formula & space group & case & method & remark & result \\
\hline
Li$_{2}$InAlSeS$_{3}$ & P1 & -1.6% biaxial strain in the (001) plane & r2SCAN & - & elastic strain energy 1.536 meV/atom; avg. in-plane stress (+ = tension) -0.714 GPa \\
3R-CuInO$_{2}$ & - & +0.5% uniaxial strain along [0001] & r2SCAN & - & elastic strain energy 0.261 meV/atom; uniaxial tensile stress (negative in compression) 1.231 GPa \\
RbNaMgO2 & C2/c & +3% biaxial strain in the (001) plane, other dimensions held & MACE-MPA-0 (machine-learned potential) & - & elastic strain energy 9.309 meV/atom; avg. in-plane stress (+ = tension) 2.702 GPa \\
delafossite ScCuO$_{2}$ & R$\bar{3}$m & -0.8% uniaxial strain along [1-100] & PBEsol & - & elastic strain energy 0.451 meV/atom; uniaxial tensile stress (negative in compression) -1.440 GPa \\
Na$_{2}$Li$_{2}$CaP$_{2}$ & R$\bar{3}$m & -1.6% uniaxial strain along [1-100] & r2SCAN & - & elastic strain energy 1.386 meV/atom; uniaxial tensile stress (negative in compression) -1.447 GPa \\
Au2AgIn2Sn & P-4m2 & -1.5% biaxial strain in the (001) plane & rMS-RPBEl & doubtful & elastic strain energy 1.494 meV/atom \\
LiLa$_{2}$AuO$_{2}$Se$_{2}$ & P$\bar{4}$m2 & +0.8% biaxial strain in the (001) plane & vdW-DF-C09 & - & elastic strain energy 1.067 meV/atom; avg. in-plane stress (+ = tension) 1.105 GPa \\
trigonal Se & - & -0.8% biaxial strain in the (11-20) plane & r2SCAN+D3(BJ) & - & elastic strain energy 0.649 meV/atom; avg. in-plane stress (+ = tension) -0.466 GPa \\
alpha-Ga$_{2}$O$_{3}$ & R$\bar{3}$c & -1.2% biaxial strain in the (10-10) plane & BLYP & - & elastic strain energy 2.738 meV/atom; avg. in-plane stress (+ = tension) -3.663 GPa \\
ZnSiPSb & Cc & +1.5% biaxial strain in the (001) plane & CHGNet 0.3.0 (machine-learned potential) & - & elastic strain energy 1.342 meV/atom; avg. in-plane stress (+ = tension) 0.624 GPa \\
Rb2SCl6 & Fm-3m & +1% uniaxial strain along [111] & PBEsol+D3(BJ) & - & elastic strain energy 0.261 meV/atom; uniaxial tensile stress (negative in compression) 0.334 GPa \\
YScIn$_{2}$N$_{4}$ & R$\bar{3}$m & +1.6% uniaxial strain along [0001] & r2SCAN & - & elastic strain energy 2.984 meV/atom; uniaxial tensile stress (negative in compression) 4.934 GPa \\
Ge$_{5}$Si$_{3}$ & Pm & +3.6% biaxial strain in the (001) plane, other dimensions held & GFN1-xTB (tight binding) & - & elastic strain energy 29.27 meV/atom; avg. in-plane stress (+ = tension) 4.913 GPa \\
wurtzite CdSe & - & +1% biaxial strain in the (10-10) plane, other dimensions held & PBEsol & - & elastic strain energy 1.525 meV/atom; avg. in-plane stress (+ = tension) 1.110 GPa \\
MgZn$_{2}$In$_{2}$Se$_{6}$ & P1 & +2% biaxial strain in the (100) plane, other dimensions held & MACE-MPA-0 (machine-learned potential) & - & elastic strain energy 5.311 meV/atom; avg. in-plane stress (+ = tension) 1.466 GPa \\
Na$_{3}$WO$_{3}$F$_{3}$ & R3 & +2.4% uniaxial strain along [0001], other dimensions held & PET-MAD-S 1.6 (machine-learned potential) & - & elastic strain energy 1.704 meV/atom; uniaxial tensile stress (negative in compression) 1.679 GPa \\
K2Li2SeTe & P4mm & -1.2% uniaxial strain along [110] & PBEsol & - & elastic strain energy 0.547 meV/atom; uniaxial tensile stress (negative in compression) -0.507 GPa \\
Sn$_{2}$Ge$_{2}$SSe$_{3}$ & Pm & +3% biaxial strain in the (001) plane & rVV10 & - & elastic strain energy 10.12 meV/atom; avg. in-plane stress (+ = tension) 1.899 GPa \\
AlAsSiSe & P3m1 & +2% uniaxial strain along [11-20], other dimensions held & optB88-vdW & - & elastic strain energy 3.353 meV/atom; uniaxial tensile stress (negative in compression) 2.142 GPa \\
In$_{3}$Al$_{2}$As$_{3}$Sb$_{2}$ & R3m & +1.5% biaxial strain in the (10-10) plane & MACE-MPA-0 (machine-learned potential) & - & elastic strain energy 3.400 meV/atom; avg. in-plane stress (+ = tension) 1.208 GPa \\
Zn$_{2}$SnSiN$_{4}$ & I$\bar{4}$ & +1% biaxial strain in the (001) plane & r2SCAN & - & elastic strain energy 1.594 meV/atom; avg. in-plane stress (+ = tension) 2.144 GPa \\
layered LiCoO2 & R-3m & +2.4% uniaxial strain along [1-100] & PBEsol+U & - & elastic strain energy 4.467 meV/atom; uniaxial tensile stress (negative in compression) 7.977 GPa \\
theta-Al$_{2}$O$_{3}$ & - & +1% biaxial strain in the (001) plane & PET-MAD-S 1.6 (machine-learned potential) & - & elastic strain energy 2.416 meV/atom; avg. in-plane stress (+ = tension) 4.056 GPa \\
SnO & Pmn21 & +3.6% shear strain between [100] and [001] & rVV10 & - & elastic strain energy 1.697 meV/atom; shear stress component 0.762 GPa \\
hcp Ru & P63/mmc & +1.5% uniaxial strain along [0001] & PBEsol & doubtful & elastic strain energy 5.175 meV/atom \\
Y$_{2}$SSe$_{2}$ & Immm & +3% biaxial strain in the (100) plane, other dimensions held & PET-OMAD-S (machine-learned potential) & - & elastic strain energy 17.88 meV/atom; avg. in-plane stress (+ = tension) 3.224 GPa \\
Pb$_{4}$Se$_{2}$STe & Cm & -1% uniaxial strain along [001] & PBEsol & - & elastic strain energy 0.473 meV/atom; uniaxial tensile stress (negative in compression) -0.518 GPa \\
Al$_{2}$BP$_{2}$As & I$\bar{4}$m2 & -2.4% biaxial strain in the (001) plane, other dimensions held & LDA & - & elastic strain energy 15.23 meV/atom; avg. in-plane stress (+ = tension) -5.899 GPa \\
MgPb$_{2}$SnS$_{4}$ & P2/m & -1.2% uniaxial strain along [100] & SCAN & - & elastic strain energy 0.680 meV/atom; uniaxial tensile stress (negative in compression) -0.767 GPa \\
MgZnTe$_{2}$ & P$\bar{4}$m2 & +1.5% biaxial strain in the (100) plane, other dimensions held & LDA & - & elastic strain energy 4.012 meV/atom; avg. in-plane stress (+ = tension) 1.544 GPa \\
Sr$_{2}$HfPtO$_{6}$ & C2/m & -1.5% biaxial strain in the (001) plane & r2SCAN & - & elastic strain energy 4.773 meV/atom; avg. in-plane stress (+ = tension) -3.969 GPa \\
Ca$_{2}$AuBi & Fm$\bar{3}$m & -1.5% biaxial strain in the (001) plane & SOGGA & - & elastic strain energy 4.050 meV/atom; avg. in-plane stress (+ = tension) -1.617 GPa \\